formula & system & theory & remark & result \\
\hline
clean Ru(0001) surface & reaction C3H7O* + H2 → iPrOH + H* at a full inhibitor layer of isopropanol (bound by iPrOH → C3H7O* + ½ H2; 3.8 per nm²), supercell area 1.57 nm², p$_{gas}$ = 10 Pa & transition-state theory on rev-vdW-DF2//r2SCAN+rVV10 & r2SCAN+rVV10 missed its lab check on layers' densities and losses; a lower path may exist & common logarithm of the rate coefficient for the reverse process (per second) at 250 °C 8.3; log10 of the reaction probability per surface collision at 250 °C -5.2 \\
clean W(110) surface & reaction [C4H9S]* + MoO2Br2 → Br* + [C4H9S]MoO2Br* at a full inhibitor layer of butanethiol (bound by BuSH → C4H9S* + ½ H2; 6.1 per nm²), less one molecule per cell,, supercell area 1.48 nm², p$_{gas}$ = 10 Pa & transition-state theory on optB88-vdW//r2SCAN+rVV10 & not checked against measurements; from a constrained structure, not a true saddle; the reference layer relaxed to a lower form; the top may be a constrained point on the way into the layer; with estimated vibrations & common logarithm of the rate coefficient for the reverse process (per second) at 400 °C -8.8; log10 of the reaction probability per surface collision at 400 °C -3.3 \\
bare TiN(100) & reaction Mo(MeCp)(CO)2(NO) → O* + C8H7MoNO2* (Mo(MeCp)(CO)2(NO) = dicarbonyl(methylcyclopentadienyl)(nitrosyl)molybdenum) at a full inhibitor layer of aniline (bound by aniline → C6H6N* + ½ H2; 4.5 per nm²), less one molecule per cell,, 1.78 nm² cell, gas at 10 Pa & transition-state theory on r2SCAN+rVV10 & not checked against measurements; from a constrained structure, not a true saddle; other bonds change too; the top may be a constrained point on the way into the layer; with estimated vibrations & common logarithm of the rate coefficient for the reverse process (per second) at 250 °C -18.8 \\